MoWSTe3 (Cm, monoclinic)
functional: HSE06@PBE
calculated band gap Eg: 0.96 eV

Ga4AsSb3 (Cm), (010) surface, 10.6 Å film
functional: DFT (r2SCAN)
IP: 4.80 eV

TiB (Pnma)
functional: DFT (PBE)
mean density of states in a window of roughly ±0.2 eV centred on EF: 0.498 states/eV per atom

Mo2S3Te (P21/m, monoclinic), isolated sheet, 2-layer slab
functional: DFT (LDA)
IP: 5.91 eV

In2PAs (Pmm2, orthorhombic), neutral As-site vacancy (V_As) (site 3 of 3), 24-atom cell, chemical potentials of the pure elements
functional: DFT (PBE)
energy of formation: 2.29 eV

SnSiO4(0 1 0) slab (Cmmm, orthorhombic), film 9.7 angstroms in thickness
functional: DFT (LDA)
E_vac − E_CBM: 5.94 eV

ZnMg3O4 (P4/mmm, tetragonal)
functional: DFT (LDA)
remark: doubtful: it includes the strain energy of another functional's geometry
E_form: -2.75 eV per atom

GaAlNP (P3m1), (11-20) surface, 8.9 Å film
functional: RPBE
remark: doubtful: it includes the strain energy of another functional's geometry
surface energy per unit area: 0.34 J m⁻²